{"compound": "PdCo", "space_group": "C2/m", "lab value": "PdCo (phase not stated): ordered moment 1.97 μB (for Co, neutron diffraction)", "method": "PBEsol", "electronic DOS in a window of about ±0.2 eV centered on the Fermi energy [states/eV per atom]": 1.191, "Fermi velocity averaged over the Fermi surface [10⁵ m/s]": 2.646, "spin polarization near EF [%]": -77.78, "highest spin magnetic moment among all atomic sites [μB]": 1.966}
{"compound": "Ta3SiC4", "space_group": "P-43m", "method": "PBE", "electronic DOS in a window of about ±0.2 eV centered on the Fermi energy [states/eV per atom]": 0.568}